Simulation summary

Bi2Sb2SeTe5 (C2/m, no. 12), two-dimensional structure, 2 layers | PBE+D3(BJ) | cleavage energy E_cl: 0.5 J/m²
WTaAs4 (Cm, no. 8), neutral As-on-W antisite defect (AsW), 36-atom cell, from the pure elements | LDA (remark: doubtful: it includes the strain energy of another functional's geometry) | energy of formation: 1.5 eV
BaGa2Au3 (P-3m1) | PET-OMAD-S (machine-learned potential) | G_H: 20.98 GPa | Hill Young's modulus E_H: 57.18 GPa | ω_max(Γ) of the simulation cell: 171.5 cm^-1 | ν (Hill average): 0.363 | speed of sound (longitudinal, polycrystalline): 2.966 km/s | shear sound speed (polycrystalline): 1.377 km/s
ilmenite-type SnCdO3 | GGA-PBEsol | theoretical E_gap: 0.7 eV; vs experimental value: band gap = 3.07 eV (ilmenite)
α-quartz SiO2(0001), 5.5 Å film | GGA-PBE | surface energy per unit area: 2.2 J/m²; vs experimental value: SiO2 (quartz, P3121): mean surface energy = 0.78 J/m² (powder)
Pt2Mo-type Ni2V(110), 10.3 Å film | LDA | electronic DOS in a window of about ±0.2 eV centered on the Fermi energy: 0.886 states/eV per atom
NaCrSSe (R3m), (11-20) surface, 5.5 Å film | GGA-PBE | nearest-neighbor distance averaged over all atoms: 2.486 Å | slab thickness between the outermost nuclei: 4.189 Å | min. internuclear distance: 2.287 Å
WTi(100) (Cmmm, no. 65), 7.9 Å film | SevenNet-l3i5 (machine-learned potential) | surface energy per unit area: 2.8 J/m²